Computed values

## LaCl3(s) in P63/m, etch reaction LaCl3(s) + H(Me2amd)(g) → LaCl2(Me2amd)(g) + HCl(g) (Me2amd = N,N'-dimethylacetamidinate)
ωB97M-V//r2SCAN+rVV10 results
remark: only r2SCAN+rVV10 has a lab check's verdict
ΔE_overall per atom removed: 3.91 eV

## gaseous Te(SiH3), name: (silyl)tellurium
binary-encounter-Bethe (BEB) theory on G0W0 levels//ωB97X-D3(BJ) results
remark: not checked against measurements
70 eV total electron ionisation (EI) cross-section: 10.3 Å²
100 eV total electron ionisation (EI) cross-section: 9.30 Å²
200 eV total electron ionisation (EI) cross-section: 6.62 Å²
500 eV total electron ionisation (EI) cross-section: 3.57 Å²
1000 eV total electron ionisation (EI) cross-section: 2.09 Å²

## P at the coincidence interface of Cu(111) with Al-terminated wurtzite AlN(0001), one solute atom per 0.72 nm², matched at 13:9 surface cells, rotated by 13.9°, AlN strained by -2.2% and -2.2%
PBEsol results
remark: not checked against measurements; an idealized interface, with no sites tried inside the AlN
segregation energy at the preferred site with respect to the substitutional position in bulk Cu (negative = exothermic): -0.72 eV

## trigonal Ni2Al3 in P-3m1, #164, sodium dopant on an aluminum site, lowest-energy inequivalent site
optB86b-vdW on r2SCAN geometries results
remark: not checked against measurements
solution energy of Na relative to bulk Na and bulk Al: 2.89 eV

## HfZrO4 in Pc, #7, tantalum dopant on a hafnium site paired with a hafnium-site vacancy, polar orthorhombic, layer-by-layer Hf/Zr ordering on (001), defect charge -1
r2SCAN results
remark: such values missed their lab check, which had only other elements
Zr 3d binding energy shift relative to defect-free bulk in the initial-state approximation (single atom 3.2 Å from the defect centre): -0.29 eV
Zr 3d binding energy shift relative to defect-free bulk in the initial-state approximation (single atom 4.9 Å from the defect centre): -0.42 eV

## wurtzite ZnO, sodium dopant on a zinc site paired with an oxygen-site vacancy, spin magnetic moments of 0 and 1 μB in charge states +1 and 0, respectively
r2SCAN results
remark: one charge is never the lowest (negative U); one charge would lose its carrier to a band; this method missed its lab check
(0/+) thermodynamic transition level above the valence band edge: 1.42 eV
(0/+) thermodynamic transition level below the conduction band edge: -0.16 eV

## hydroxylated (111)-oriented MgO slab with 13.1 bridged OH groups per nm², Zr atom (bonded to 4 Cl, and to 3 O of the surface) of intact adsorbed ZrCl4, surface concentration Γ = 1.09 nm⁻²
HSE06 ΔSCF on r2SCAN+rVV10 geometries results
remark: its lab check passed, but had no case like this; its calibration, in a metal, may not carry over; less sure for a transition metal in a compound
Zr 3d5/2 binding energy (referenced to the vacuum level of the adsorbate-free surface, calibrated to one measured line): 184.98 eV

## H interstitial in low-density amorphous InGaZnO4 (4.75 g/cm³), 168-atom supercell, sample 7
r2SCAN results
remark: a learned potential made the glass; the activation energy is too high, to judge by measurements
migration energy for long-range transport measured from the global-minimum site, charge state +1: 1.24 eV